DFT results

compound, symmetry, case, functional, remark, result
baddeleyite TiO2, -, interstitial hydrogen, HSE06, further charges may be stable, (0/+1) thermodynamic transition level above the valence band edge 3.30 eV; (0/+1) thermodynamic transition level below the conduction band edge 0.54 eV
Ag6Mo10O33, #2, "molybdenum vacancy, site 2i at 0.18 -0.0 0.68", r²SCAN with HSE06 band edges, further charges may be stable, (−6/−4) thermodynamic transition level above the valence band edge 2.62 eV; (−6/−4) thermodynamic transition level below the conduction band edge 0.50 eV
BaY2Te4, #62, potassium atom occupying a barium lattice site, r²SCAN+rVV10 with HSE06 band edges, -, (−1/0) thermodynamic transition level above the valence band edge 0.03 eV; (−1/0) thermodynamic transition level below the conduction band edge 1.38 eV
Ba3SrSb2O9, #2, "strontium vacancy, site 1b at 0 0 0.5", r²SCAN with HSE06 band edges, -, (−2/−1) thermodynamic transition level above the valence band edge 1.37 eV; (−2/−1) thermodynamic transition level below the conduction band edge 3.75 eV
ordered Ca3SbAs0.5P0.5, #14, carbon atom occupying a phosphorus lattice site, HSE06, -, (0/+1) thermodynamic transition level above the valence band edge 0.24 eV; (0/+1) thermodynamic transition level below the conduction band edge 1.45 eV; (−1/0) thermodynamic transition level above the valence band edge 0.79 eV; (−1/0) thermodynamic transition level below the conduction band edge 0.91 eV
Ca2SnO4, #74, aluminum atom occupying a tin lattice site, HSE06, further charges may be stable, (−1/0) thermodynamic transition level above the valence band edge 1.00 eV; (−1/0) thermodynamic transition level below the conduction band edge 2.73 eV
CuAlSnSe4, #82, antisite tin on the aluminum sublattice, r²SCAN+rVV10 with HSE06 band edges, -, (−1/+1) thermodynamic transition level above the valence band edge 1.40 eV; (−1/+1) thermodynamic transition level below the conduction band edge 0.19 eV
SrIn2Se4, #70, "lithium atom occupying a strontium lattice site, site 16f at 0.12 0.37 0.12", DD-RSH-CAM, further charges may be stable, (−1/0) thermodynamic transition level above the valence band edge 0.55 eV; (−1/0) thermodynamic transition level below the conduction band edge 2.47 eV
K2Ge(IO3)6, #148, oxygen interstitial, HSE06, -, (+2/+3) thermodynamic transition level above the valence band edge 0.72 eV; (+2/+3) thermodynamic transition level below the conduction band edge 3.81 eV; (+1/+2) thermodynamic transition level above the valence band edge 1.02 eV; (+1/+2) thermodynamic transition level below the conduction band edge 3.51 eV; (0/+1) thermodynamic transition level above the valence band edge 1.59 eV; (0/+1) thermodynamic transition level below the conduction band edge 2.94 eV
beta-La2WO6, P212121, interstitial H, r²SCAN with HSE06 band edges, -, (−1/+1) thermodynamic transition level above the valence band edge 3.55 eV; (−1/+1) thermodynamic transition level below the conduction band edge 1.19 eV
Li6Ho(BO3)3, P21/c, "Li vacancy, site 4e at 0.43 0.0 0.32", r²SCAN with HSE06 band edges, further charges may be stable; 4f levels left out, (−1/0) thermodynamic transition level above the valence band edge 1.61 eV; (−1/0) thermodynamic transition level below the conduction band edge 4.97 eV
CaYCuTeSe2, #63, nitrogen atom occupying a selenium lattice site, HSE06, -, (−1/0) thermodynamic transition level above the valence band edge 0.03 eV; (−1/0) thermodynamic transition level below the conduction band edge 1.44 eV
ZnGa2S4, #111, antisite sulfur on the zinc sublattice, r²SCAN with HSE06 band edges, further charges may be stable, (+1/+3) thermodynamic transition level above the valence band edge 0.23 eV; (+1/+3) thermodynamic transition level below the conduction band edge 2.94 eV; (0/+1) thermodynamic transition level above the valence band edge 0.90 eV; (0/+1) thermodynamic transition level below the conduction band edge 2.28 eV; (−2/0) thermodynamic transition level above the valence band edge 2.24 eV; (−2/0) thermodynamic transition level below the conduction band edge 0.94 eV
Y3ScO6, #148, "magnesium atom occupying a scandium lattice site, site 3a at 0 0 0", r²SCAN with HSE06 band edges, -, (−1/0) thermodynamic transition level above the valence band edge 1.05 eV; (−1/0) thermodynamic transition level below the conduction band edge 5.16 eV
Ag2MgGeS4, #82, antisite germanium on the magnesium sublattice, HSE06, further charges may be stable, (0/+2) thermodynamic transition level above the valence band edge 1.12 eV; (0/+2) thermodynamic transition level below the conduction band edge 1.30 eV
Ag2Zr(SeO3)2F2, #64, "fluorine vacancy, site 8f at 0 0.15 0.39", r²SCAN with HSE06 band edges, -, (−1/+1) thermodynamic transition level above the valence band edge 2.48 eV; (−1/+1) thermodynamic transition level below the conduction band edge 1.27 eV
Si2N2O, Cmc21, vacancy of Si next to interstitial H, PBE0, the host may rearrange around v_Si–H_i(+1); the host may rearrange around v_Si–H_i(-1), (−1/+1) thermodynamic transition level above the valence band edge 2.37 eV
Sr2Sb2O2Se3, #12, neodymium atom occupying a strontium lattice site, r²SCAN with HSE06 band edges, "By its imaginary polar vibration the perfect crystal would distort at 0 K, and these numbers are for the undistorted form; 4f levels left out", (−1/+1) thermodynamic transition level above the valence band edge 0.86 eV; (−1/+1) thermodynamic transition level below the conduction band edge 0.30 eV
Ba(AsF6)F, #2, promethium atom occupying a barium lattice site, HSE06, 4f levels left out, (−1/+1) thermodynamic transition level above the valence band edge 4.12 eV; (−1/+1) thermodynamic transition level below the conduction band edge 2.27 eV
A-type La2O3, -, nitrogen–vacancy complex (N_O–V_La), PBE0, N_O–v_La(+4) may not be converged, (+2/+4) thermodynamic transition level above the valence band edge 2.01 eV
ordered ZnGe0.5Si0.5P2, #82, "iron atom occupying a zinc lattice site, site 2c at 0 0.5 0.25", r²SCAN with HSE06 band edges, -, (0/+1) thermodynamic transition level above the valence band edge 0.27 eV; (0/+1) thermodynamic transition level below the conduction band edge 1.62 eV; (−1/0) thermodynamic transition level above the valence band edge 1.19 eV; (−1/0) thermodynamic transition level below the conduction band edge 0.70 eV
MgSb2O4, P42/mbc, Mg vacancy, HSE06, -, (−2/−1) thermodynamic transition level above the valence band edge 0.99 eV; (−2/−1) thermodynamic transition level below the conduction band edge 2.43 eV
In4AsP3, Amm2, "Se on P's site, site 4d at 0 0.25 0.62", DD-RSH-CAM, -, (0/+1) thermodynamic transition level above the valence band edge 1.14 eV; (0/+1) thermodynamic transition level below the conduction band edge 0.00 eV
Ti2RhIrAs2, #6, "oxygen atom occupying an arsenic lattice site, site 1a at 0.37 0 0.12", r²SCAN with HSE06 band edges, further charges may be stable, (−1/0) thermodynamic transition level above the valence band edge 0.38 eV; (−1/0) thermodynamic transition level below the conduction band edge 1.35 eV; (−2/−1) thermodynamic transition level above the valence band edge 0.99 eV; (−2/−1) thermodynamic transition level below the conduction band edge 0.73 eV; (−3/−2) thermodynamic transition level above the valence band edge 1.27 eV; (−3/−2) thermodynamic transition level below the conduction band edge 0.45 eV